First-principles data

1. Ni substituting for Si at the metastable form of the coincidence interface of Si-terminated NiSi2(111) with N-terminated TiN(111), interface area per antisite atom 0.88 nm², commensurate at 7:12 surface cells, 10.9° twist, TiN strains -2.8% / -2.8%: r2SCAN (remark: this method missed its lab check; an idealized interface, with no sites tried inside the TiN; the clean interface may be only metastable; the conductor would break within itself first; the fracture surfaces are metastable) Rice–Wang change in the work of separation per antisite atom on the NiSi<sub>2</sub> fracture surface (negative if embrittling) -0.28 eV, work-of-separation change per unit area with the antisite atom on the NiSi<sub>2</sub> fracture surface -0.05 J m⁻²
2. bcc Mo(110) / bcc W(110) junction, the lowest in energy of 3 small samples, listed from the bottom up, strained by up to 0.3%, close-packed rows parallel, with about 50% of the atoms exchanged at random between the two interfacial planes: r2SCAN + Landauer transport (remark: this method missed its lab check on sharp joins of pure metals; the mixing is imposed, and needn't be stable) RA 0.278 fΩ m², ⟨R⟩ for electrons impinging from the bottom Mo lead 34.9 %, mean probability of electron backscattering into the upper W for incidence from that side 6.96 %, Landauer conductance per unit cross-sectional area 0.7513 ×10¹⁵ S/m²
3. lanthanum-doped wurtzite AlN (16.7% of cation sites) with dopants only in alternate basal planes, Al<sub>40</sub>La<sub>8</sub>N<sub>48</sub> cell at zero stress, uniform ferroelectric switching through the h-BN-like structure: r2SCAN+rVV10 V/N<sub>cation</sub> at the transition state 24.05 Å³, c/a ratio at the saddle point 1.151, calculated energy band gap (at the transition state) 1.44 eV
4. gaseous SiO2, name: silicon dioxide: ωB97M-V//ωB97X-D3(BJ) contribution of silicon 3s atomic orbitals to the molecular orbital holding the excess electron in the relaxed anion 37 %, contribution of oxygen 2p atomic orbitals to the molecular orbital holding the excess electron in the relaxed anion 35 %, contribution of silicon 3p atomic orbitals to the molecular orbital holding the excess electron in the relaxed anion 15 %, share of the attached electron's orbital in the relaxed anion not accounted for by the isolated atoms' occupied shells 12 %, rms radius of the anion orbital holding the extra electron after geometry relaxation 1.8 angstrom
5. amorphous In-Ga-Zn oxide (In:Ga:Zn = 3:1:1), O atom (bonded to 1 In, 1 Ga and 2 Zn; 3.54 Å from the defect) at interstitial H (charge -1; as a hydroxyl; nearest metals Ga at 2.5 Å, In at 2.7 Å, In at 3.0 Å, In at 3.0 Å and In at 3.3 Å): LAK on r2SCAN geometries (remark: such values missed their lab check; a learned potential made the glass; it may ionize in a larger cell; metals trap two of the electrons, and in HSE06 such forms are almost never as stable as charge +1; includes a lasting rearrangement of the glass) C_Q (e²qQ/h) of ¹⁷O -1.45 MHz
6. TiB2 (P6/mmm), slip by 1/3[11-20] on (0001), between atomic planes 1.61 Å apart: r2SCAN (remark: not checked against measurements) unstable SFE with both in-plane and out-of-plane relaxation 3260 mJ/m², fractional slip displacement at the energy maximum, with lateral as well as normal relaxation 0.4
7. gas-phase ion-pair formation e⁻ + tBu-amd → (CH3)3CNCNC(CH3)3⁺ + CH3⁻ + e⁻, parent molecule: the neutral radical of the N,N'-di-tert-butylacetamidinato ligand: B2GP-PLYP-D3(BJ)//ωB97X-D3(BJ) (remark: not checked against measurements) 0 K thermochemical limit for the reaction 8.66 eV
8. amorphous multicomponent oxide with In, Ga and Zn cations in a mole ratio of 5:1:3, O atom (bonded to 2 In and 2 Zn; 2.63 Å from the defect) at interstitial H (charge -1; as H on metal; nearest metals Zn at 1.7 Å, In at 2.0 Å, In at 3.0 Å, Zn at 3.1 Å and In at 3.5 Å): LAK on r2SCAN geometries (remark: such values missed their lab check; a learned potential made the glass; usually not the lowest form at this charge) C_Q (e²qQ/h) of ¹⁷O -2.85 MHz
9. Si(110), with one H on each top Si atom, etch step (*Si)(*SiH)2SiF + HCl(g) → (*Si)(*SiH)SiClF + *SiH2 (HCl breaking the Si-Si chain bond), 1.25 nm² cell: HSE06-D3(BJ)//r2SCAN+rVV10 with a CCSD(T) cluster correction (remark: not checked against measurements) binding energy of the reactant to the surface (negative if bound) -0.21 eV, relative energy of the product (separated reactants = 0) 0.13 eV
10. α-cristobalite SiO<sub>2</sub>(101) slab bearing 4.9 single silanols (≡Si-OH) per square nanometer of surface, band of the skeletal bend at C bonded to Mo and O (mixed with the skeletal bend at Mo bonded to five C and O; the 3rd highest in wavenumber of 4 such; one mode per cell) at the reacting site after the step Mo(CO)6 → Mo(CO)5* + CO, slab model with a cell area of 1.6 nm²: PBEsol (remark: such values missed their lab check in r2SCAN+rVV10; the product may have lower forms) vibrational frequency in the harmonic approximation 465 1/cm
11. clean Si-Co-Si trilayer-terminated CoSi<sub>2</sub>(111), C atom (bonded to 3 H and Si; one of 2 alike) of intact adsorbed SiMe2(NMe2)2, adsorbate coverage of 0.91 per nm²: RPBE ΔSCF on r2SCAN+rVV10 geometries (remark: not checked against measurements; the hole is probably overscreened in this small cell) C 1s XPS chemical shift vs. C bonded to 3 H and Si in BDMADMS vapor with the adsorbate-free surface's work function added 0.47 eV
12. amorphous InGaZnO4, In atom (bonded to 5 O; 3.93 Å from the defect) at an O vacancy holding one H (charge -1; as H on metal; the missing O was bonded to 1 In and 2 Ga; nearest metals Ga at 1.5 Å, Zn at 1.6 Å, Zn at 2.3 Å, Ga at 2.5 Å and Ga at 3.0 Å): HSE06 on r2SCAN geometries (remark: such values missed their lab check, which had only other elements; a learned potential made the glass; metals trap two of the electrons, and in HSE06 such forms are almost never as stable as charge +1) C_Q(¹¹⁵In) 220 MHz
13. amorphous multicomponent oxide with In, Ga and Zn cations in a mole ratio of 1:3:2, Zn atom (bonded to 5 O; 3.94 Å from the defect) at an O vacancy holding one H (charge -1; as H on metal; the missing O was bonded to 1 In and 2 Ga; nearest metals Ga at 1.8 Å, Ga at 2.0 Å, Ga at 2.8 Å, In at 3.0 Å and Zn at 3.3 Å): r2SCAN (remark: not checked against measurements; a learned potential made the glass; metals trap two of the electrons, and in HSE06 such forms are almost never as stable as charge +1; includes a lasting rearrangement of the glass; without the cell's charged background, about 0.2 eV higher per unit of positive charge; with the core hole its sign may differ) initial-state chemical shift of the Zn 1s binding energy from its mean in the defect-free film -0.27 eV, initial-state chemical shift of the Zn 1s XPS binding energy from the same atom's defect-free value -0.64 eV
14. fluorinated wurtzite ZnO(10-10) with 11.9 F/nm², ligand transfer F* + GaCl3 → Cl* + GaFCl2, which hands Cl to a top Zn atom (originally bonded to 4 F and 1 O), in-plane supercell area: 1.34 nm2: RPBE//r2SCAN+rVV10 (remark: not checked against measurements; a surface atom is also pulled from its site; the surface is metastable, as it has a lower form) ΔE from separated reactants to adsorbed products, prior to desorption 0.23 eV
15. A-type La<sub>2</sub>O<sub>3</sub>, hydrogen interstitial, spin-polarized, total moment 0 μB at charge state +1 and 1 μB at charge state 0: HISS (remark: one charge is never the lowest (negative U); such values missed their lab check) lattice relaxation energy in charge state +1, starting from the relaxed structure of charge state 0 1.09 eV, electron–phonon coupling strength (Huang–Rhys factor) in charge state +1, from the geometry of charge state 0 33, effective phonon energy at charge +1, +1/0 configuration coordinate 28 meV, effective phonon energy at charge 0, +1/0 configuration coordinate 27 meV
16. near-interfacial V_O in an amorphous HfO<sub>2</sub>/In<sub>3</sub>GaZn<sub>2</sub>O<sub>8</sub> bilayer, both layers amorphous, 2.9 Å into the a-In<sub>3</sub>GaZn<sub>2</sub>O<sub>8</sub> from interface 1: TASK (remark: one site in one model; the glass itself may hold the carrier; includes a wider rearrangement of the stack; a lower structure may be missing; the same calculation in HSE06 missed its lab check) E(+2/0) − E<sub>V</sub>, with E<sub>V</sub> of amorphous In<sub>3</sub>GaZn<sub>2</sub>O<sub>8</sub> 2.02 eV